hafnium zirconium sulfide Hf2ZrS6 (C2/m) by hybrid DFT (HSE06) → calculated layer band gap 2.06 eV
Nb2SeS3 (R-3m) by r2SCAN+rVV10 → calculated layer band gap 0.00 eV
C6H12CaO12Zn (C2/c) by r2SCAN+rVV10 → calculated layer band gap 4.92 eV, calculated layer least direct gap 4.97 eV
Ni2AsSe2 (P63/mmc) by r2SCAN+rVV10 → calculated layer band gap 0.00 eV
AuSeO3 (P-1) by r2SCAN+rVV10 → calculated layer band gap 1.35 eV, calculated layer least direct gap 1.66 eV, calculated layer band gap with spin-orbit coupling 1.20 eV
BiCmI6 (C2) by hybrid DFT (HSE06) → calculated layer band gap 3.82 eV
lead lanthanum bromide PbLa2Br2 (P-3m1) by hybrid DFT (HSE06) → calculated layer band gap 0.58 eV
C16H6O8Pb2 (C2/m) by hybrid DFT (HSE06) → calculated layer band gap 3.29 eV
Cu2TeBr8 (C2/m) by hybrid DFT (HSE06) → calculated layer band gap 1.05 eV
C8H2Cl2O4Zn (P21/c) by hybrid DFT (HSE06) → calculated layer band gap 4.04 eV
SbS2 (C2/m) by hybrid DFT (HSE06) → calculated layer band gap 2.12 eV
rubidium iron iodide RbFe2I8 (C2/m) by hybrid DFT (HSE06) → calculated layer band gap 1.36 eV
C20H20MnN2O8 (P-1) by hybrid DFT (HSE06) → calculated layer band gap 2.31 eV
chromium titanium selenide Cr2TiSe6 (C2/m) by r2SCAN+rVV10 → calculated layer band gap 0.00 eV
Ta2VF12 (P-1) by hybrid DFT (HSE06) → calculated layer band gap 3.18 eV
tantalum molybdenum sulfide TaMoS4 (Cm) by hybrid DFT (HSE06) → calculated layer band gap 0.69 eV